## Hf3 S4 Te2 (space group P-3m1, No. 164), neutral tellurium-on-hafnium antisite defect (3-fold site), 36-atom supercell, referenced to the pure elements
HSE06+D3(BJ) results
remark: doubtful: it includes the strain energy of another functional's geometry
E_form: 4.45 eV

## Co1 Sb2 Sm1 (space group P4/nmm, No. 129), neutral cobalt vacancy, 32-atom supercell, referenced to the pure elements
PBEsol results
E_form: -0.09 eV

## Yb5Sn3 (space group I4/mcm), neutral C interstitial, 32-atom cell, Sn-rich
HSE06 results
remark: doubtful: it includes the strain energy of another functional's geometry
E_form: 2.72 eV

## Si8 Ti2 V1 Zr1 (space group Amm2, No. 38), neutral silicon vacancy (next to 4 Si, 2 Ti and 2 V), 36-atom supercell, referenced to the pure elements
PBEsol results
E_form: 0.90 eV

## Ag1 Al1 Si1 Te4 (space group I-4, No. 82), neutral tellurium self-interstitial, 35-atom supercell, referenced to the pure elements
PBEsol results
E_form: 1.97 eV

## Ga1 Mg2 Rh1 (space group P63/mmc, No. 194), neutral rhodium self-interstitial, 32-atom supercell, referenced to the pure elements
HSE06 results
remark: doubtful: it includes the strain energy of another functional's geometry
E_form: -2.05 eV

## Sn4SiGe3 (space group Pmm2), neutral Sn vacancy (site 4 of 4), 32-atom cell, from the pure elements
TM results
remark: doubtful: it includes the strain energy of another functional's geometry
E_form: 0.72 eV

## As1 Mn1 Rb1 (space group P4/nmm, No. 129), neutral manganese-on-arsenic antisite defect, 24-atom supercell, referenced to the pure elements
HSE06 results
remark: doubtful: it includes the strain energy of another functional's geometry
E_form: 6.03 eV